Computed values

compound & symmetry & system & method & remark & result \\
\hline
Ta6Mo5Co & Immm & - & r²SCAN+rVV10 & - & mean density of states in a window of roughly ±0.4 eV centred on EF 0.584 states/eV per atom \\
In7GaP6As2 & P3m1 & Sn substituting for In (site 7 of 7), 1 in 21 & DFT-PBEsol & doubtful & substitutional energy 0.7 eV \\
LaNi3Si2(10-10) slab & P63/mmc & 3.4 Å thick layer & SevenNet-l3i5 (machine-learned potential) & - & surface energy per unit area 1.4 J m-2 \\
Mo4N3 & Imm2 & O replacing N (site 2 of 2), 11.1% O doping & MS-B86bl & - & mean density of states in a window of roughly ±0.4 eV centred on EF 0.416 states/eV per atom \\
TaTi3Cu6Ga2 & Cm & - & DFT-PBEsol & doubtful: it relaxed to a cell whose proportions differ from the given one's by over 8% & atomic volume 14 Å³ per atom \\
Ga2AlBAs4 & P-42m & neutral As vacancy, 64-atom cell & rev-vdW-DF2 & - & calculated largest Eg near the Fermi energy 0.558 eV; calculated energy of the lowest unoccupied state relative to the highest occupied state 0.000 eV \\
Mg2AgGaTe4 & I-42m & Sn replacing Ga, substituted fraction x = 1/4 & DFT (LDA) & doubtful: it includes the strain energy of another functional's geometry & substitutional energy 1.0 eV \\
SrNi4Ga2(101) slab & I4/mcm & 13.1 Å thick layer & MACE-MPA-0 (machine-learned potential) & - & surface energy per unit area 1.2 J m-2 \\
BeCdSe2 & I-42d & Ga substituting for Be, 1 in 8 & DFT (LDA) & doubtful: it includes the strain energy of another functional's geometry & substitutional energy 1.7 eV \\
Y2PdGe(001) slab & P21/m & 14.5 Å thick layer & HSEsol & doubtful: it includes the strain energy of another functional's geometry & surface energy per unit area 1.4 J m-2 \\
BeZnTe2 & P3m1 & neutral interstitial Te, supercell size: 36 atoms, reference: pure elements & MS-B86bl & doubtful: it includes the strain energy of another functional's geometry & E_f 2.7 eV \\
TaCoRu & Imma & - & DFT-r2SCAN & doubtful: it includes the strain energy of another functional's geometry & E_form -0.1 eV/atom \\
TmHg(110) slab & Pm-3m & 7.8 Å thick layer & DFT-PBEsol & - & mean density of states in a window of roughly ±0.2 eV centred on EF 4.803 states/eV per atom; near-EF spin polarization -85.39 %; maximum atom-resolved spin moment 1.268 μ_B \\
Hf3Ge2 & P4/mbm & Sb replacing Ge, substituted fraction x = 1/12 & SOGGA & - & mean density of states in a window of roughly ±0.4 eV centred on EF 0.633 states/eV per atom \\
VBiO3(100) slab & Pnma & 8.4 Å thick layer & LDA+U & - & maximum atom-resolved spin moment 1.871 μ_B \\
GeSiC3 & R-3m & P replacing Si, substituted fraction x = 1/8 & DFT-r2SCAN & - & calculated energy of the lowest unoccupied state relative to the highest occupied state 0.000 eV \\